Calculated properties

Compound & Space group & Case & Theory & Remark & Result \\
\hline
L10 GaTi & - & - & LDA & - & ΔH$_f$ -0.6 eV atom⁻¹ \\
GeO$_8$Ti$_3$ & No. 5 & - & PET-OMat-S (machine-learned potential) & - & bulk modulus 92 GPa \\
C$_8$Si$_7$Zr & No. 6 & - & r²SCAN & - & average distance from the Zr site to its 4 nearest neighbors 2.107 Å \\
Mg4PdO6 & R-3c & - & PBE & - & m$_e$* 0.57 m_e \\
indium monotelluride (InTe) & - & two-dimensional structure, +0.5% in-plane uniaxial strain perpendicular to the shortest lattice vector & HSE06@PBE & - & electron affinity 3.9 eV \\
cobalt ditelluride (CoTe$_2$) & No. 205 & - & MACE-MPA-0 (machine-learned potential) & doubtful: it includes the strain energy of another functional's geometry & ΔE (vs. Pnnm phase) 12.20 meV atom⁻¹ \\
ClF$_4$P & No. 129 & - & PET-MAD-S 1.6 (machine-learned potential) & without LO-TO splitting & highest optical phonon frequency at Γ 1141 1/cm \\
InN$_4$Sc$_2$Y & No. 139 & - & PBE0 & - & calculated min. direct gap 2.442 eV \\
SiSnTa & No. 153 & - & PBEsol & - & volume per atom 17 Å^3/atom \\
ordered Ge$_{0.25}$Si$_{0.75}$O$_2$ & No. 5 & uniaxial strain ∥ [100]: -2.4%, transverse dimensions constant & HSE06@PBE & - & calculated energy band gap 6.6 eV \\
Zn2InAl3O8 & Cm & +2% uniaxial strain along [100] & PBEsol+D3(BJ) & - & calculated energy band gap 2.2 eV \\
Ni$_2$PdPt & No. 99 & - & LDA & - & electronic density of states near the Fermi level (within about 0.2 eV) 1.604 states/eV per atom; Fermi velocity averaged over the Fermi surface 2.438 10⁵ m/s; DOS spin polarization near E$_F$ -56.52 %; maximum site-projected spin moment 0.779 μ_B \\